DFT results

r²SCAN ΔSCF on r²SCAN+rVV10 geometries run on bare amorphous InGaZnO₄ substrate, surface Ga atom (bonded to 3 O, and to C of the adsorbate; 1.5 Å below the adsorbate-free surface's top heavy atom) beside reacted GaMe3 (split into C2H6Ga (on O) and CH3 (on Ga)), at a coverage of 0.86/nm² (remark: its lab check passed, but had no case like this; one small patch, and a learned potential made the glass; other products may be lower) finished: ΔBE(Ga 2p3/2) vs. the substrate peak = -0.67 eV, initial-state contribution to the Ga 2p3/2 core-level shift relative to the substrate peak = -0.77 eV, ΔBE_final(Ga 2p3/2) vs. substrate peak = 0.10 eV